Simulation summary

PPtSr (space group P2_13, cubic) was studied in r2SCAN meta-GGA, where its electron occupation of the 5d subshell per platinum atom equals 9.1, its normalized first moment of the occupied Pt 5d projected density of states about EF equals -3.94 eV, its electron occupation of the 3p subshell per phosphorus atom equals 4.1 and its normalized first moment of the occupied P 3p projected density of states about EF equals -4.05 eV.

BaSrCa2Se4 (space group P2/m) was studied in r2SCAN+rVV10, where its Pugh ratio (K/G) equals 1.58, its longitudinal wave speed cL equals 4.50 km s⁻¹, its transverse sound velocity equals 2.63 km s⁻¹, its average acoustic velocity equals 2.92 km s⁻¹, its θ_Debye equals 282 K and its amorphous limit of the lattice thermal conductivity equals 0.57 W/m·K.

AgMnS4Zn2 (space group I-42m, tetragonal) was studied in r2SCAN meta-GGA, where its net spin moment equals 0.50 μB/atom.

Cu5O13Sc5 (space group P1, triclinic) was studied in r2SCAN meta-GGA, where its electron occupation of the 3d subshell per copper atom equals 9.2, its DOS-weighted average of E − E_VBM over occupied Cu 3d states equals -3.09 eV, its electron occupation of the 3d subshell per scandium atom equals 1.2, its DOS-weighted average of E − E_VBM over occupied Sc 3d states equals -4.03 eV, its electron occupation of the 2p subshell per oxygen atom equals 5.0 and its DOS-weighted average of E − E_VBM over occupied O 2p states equals -3.85 eV.

Within r2SCAN meta-GGA, AgIn3Ti4 (space group I4/mmm, tetragonal) is found to have an average interband contribution to Im(ε) in the 800–2500 nm range of 34.

Within r2SCAN meta-GGA, Ba3NaO20Si6Y3 (space group Ama2, orthorhombic) is found to have an electron effective mass along c of 0.51 m_0, a me* along b of 0.52 m_0 and an electron effective mass me* along the a direction of 0.56 m_0.

MgRu2Sb2 (space group I4/mmm) was studied in r2SCAN meta-GGA, where its Ru 4d partial density of states at the Fermi level per eV per Ru atom equals 0.47, its Sb 5s partial density of states at the Fermi level per eV per Sb atom equals 0.043 and its Sb 5p partial density of states at the Fermi level per eV per Sb atom equals 0.18.

Within r2SCAN+U, CuLa4O10PtRa2 (space group Cmmm, orthorhombic) is found to have an average Bader volume of Ra of 26.1 Å^3, an average Bader volume of La of 17.4 Å^3, an average Bader volume of Cu of 12.1 Å^3, an average Bader volume of Pt of 18.8 Å^3 and an average Bader volume of O of 13.2 Å^3.